With HSE, we obtain for Pb$_8$ZrTi$_7$O$_{32}$ (Fmm2, orthorhombic) a formation energy from the elements of -1.92 eV/atom.

With r²SCAN, we obtain for Bi$_7$O$_5$F$_{11}$ (C2, monoclinic) a formation energy from the elements of -2.20 eV/atom.

With r²SCAN, we obtain for a (211)-oriented surface of KInTe$_2$ (I4/mcm, tetragonal) a specific surface energy of 0.26 J m-2.

Calculations on CdS$_2$O$_7$ (P2$_1$/c, monoclinic) with HSE yield a computed smallest direct gap of 6.34 eV.

With rev-vdW-DF2, we obtain for GaAsSe3 (Cmc21) a D$_{calc}$ of 5.11 g/cm3 and a formation energy ΔE$_{cp}$ relative to the most competing phases of 31 meV atom⁻¹.

Calculations on PuIn$_7$ (Fm$\bar{3}$m, cubic) with r²SCAN (remark: the magnetic order is undecided) yield a magnetic moment per atom of 0.73 μB/atom.

With r²SCAN, we obtain for Li$_4$TaO$_5$ (I4/m, tetragonal) a formation energy from the elements of -2.38 eV/atom.

With r²SCAN, we obtain for K$_2$ZnGeO$_4$ (Pca2$_1$, orthorhombic) a magnetic moment per atom of 0.00 μB/atom.

Calculations on Sr$_2$Y$_2$O$_5$ (Cmcm, orthorhombic) with HSE yield a computed energy band gap of 4.80 eV.

Calculations on SrAuAs (P63/mmc) with r²SCAN yield a cell volume per atom of 24.8 Å3/atom.

With the study of a defect in DD-RSH-CAM (with r2SCAN+rVV10's lattice and size correction), we obtain for interstitial F in Ag2HgGeTeS3 (Cm) a donor ionisation energy E$_C$ − E$_D$ calculated with DD-RSH-CAM of 0.74 eV, a defect acceptor level above the VBM (DD-RSH-CAM) of 0.33 eV and a distance of the deepest charge transition level from the closer band edge, calculated with DD-RSH-CAM of 0.33 eV.

Calculations on AlS (P63/mmc) with HSE06+D3 yield a cell volume per atom of 20.9 Å3/atom.

Calculations on Sc$_3$ZnO (Pm$\bar{3}$m, cubic) with r2SCAN+rVV10 yield a formation energy from the elements of -1.54 eV/atom.

With r²SCAN, we obtain for a (114)-oriented surface of FePd$_7$ (I4/mmm, tetragonal) a CH$_4$ adsorption energy ΔE$_{ads}$ in the molecular state from r2SCAN of -0.11 eV.

With r²SCAN, we obtain for Ag$_7$Mg(P$_2$O$_7$)$_4$ (C2, monoclinic) a formation energy from the elements of -1.71 eV/atom.

Calculations on Sr4ZnO5 (I4) with G0W0 with the Bethe-Salpeter equation (from r2SCAN) yield a computed optical bandgap at the G0W0/BSE level of 4.26 eV, a lowest direct excitonic transition energy from G₀W₀ and the Bethe–Salpeter equation of 4.31 eV and a computed excitonic binding energy entering the optical bandgap of 0.39 eV.

With vdW-DF3-opt2, we obtain for NaSn$_2$P$_2$ (R$\bar{3}$m, rhombohedral) (remark: with most of the surface rearranged) an equilibrium crystal shape (ECS) elongation of 1, a Wulff shape flatness of 1.04, an area fraction of the dominant facet family in the Wulff shape of 27 %, an area-weighted mean surface energy from the Wulff construction of 0.64 J m-2, a nanoparticle formation energy (size 5 nm) of -0.130 eV/atom and a Wulff crystal sphericity of 0.96.

With HSE, we obtain for ZnB4O7 (No. 63) a computed smallest direct gap of 7.93 eV, a D$_{calc}$ of 4.06 g/cm3 and a formation energy ΔE$_{cp}$ relative to the most competing phases of 44 meV atom⁻¹.

Calculations on Dy$_2$PdGe (P2$_1$/m, monoclinic) with r²SCAN yield a modulus of elasticity in shear of 43 GPa and an E-modulus of 112 GPa.

With r2SCANh, we obtain for Mg$_8$Hg$_7$CdZn$_{16}$S$_{32}$ (P$\bar{4}$2m, tetragonal) a computed energy band gap of 2.75 eV.

With r²SCAN, we obtain for a (01$\bar{1}$2)-oriented surface of MnCo$_2$ (P$\bar{3}$m1, trigonal) a work function φ of 4.17 eV.

With r2SCAN+U+rVV10, we obtain for Gd3CuO6 (P-1) a formation energy from the elements of -3.03 eV/atom.

With HSE, we obtain for Na2TiTeO6 (R3) a computed energy band gap of 4.47 eV.

Calculations on LuCu$_2$Si$_2$ (I4/mmm, tetragonal) with r²SCAN yield a formation energy from the elements of -0.57 eV/atom.

With vdW-DF-cx, we obtain for Sn$_5$Te$_6$ (R$\bar{3}$m, rhombohedral) a magnetic moment per atom of 0.00 μB/atom.

With r²SCAN, we obtain for ZnGaAlO$_4$ (Imma, orthorhombic) a D$_{calc}$ of 5.44 g/cm3, a formation energy ΔE$_{cp}$ relative to the most competing phases of 8 meV atom⁻¹ and a cohesive energy E$_c$ of 5.20 eV/atom.

Calculations on Ta18Al6C12O (P-62m) (no spin) with r²SCAN yield a formation energy from the elements of -0.73 eV/atom.

With r²SCAN, we obtain for Sc5Si6 (Cmmm) a D$_{calc}$ of 3.34 g/cm3, a formation energy ΔE$_{cp}$ relative to the most competing phases of 29 meV atom⁻¹, a cohesive energy E$_c$ of 5.13 eV/atom and a density of states at the Fermi energy of 0.37 per eV per atom.

Calculations on a (111)-oriented surface of Mn$_3$Ni$_{20}$P$_6$ (Fm$\bar{3}$m, cubic) with r²SCAN yield a H adsorption energy (r2SCAN) of 0.06 eV, an O adsorption energy (r2SCAN) of 0.39 eV and an E$_{ads}$(H) − E$_{ads}$(O) (r2SCAN) of -0.32 eV.

With r²SCAN, we obtain for Ti$_4$GaC$_2$ (Cmcm, orthorhombic) (remark: −2.95 eV on another face) a N adsorption energy (r2SCAN) of -2.60 eV.

Calculations on a (010)-oriented surface of Mg$_2$CdTe$_3$ (Cc, monoclinic) with r²SCAN yield a valence band maximum below the vacuum level of 6.00 eV.

With r²SCAN, we obtain for a (010)-oriented surface of La$_2$Au (Pnma, orthorhombic) a specific surface energy of 0.86 J m-2.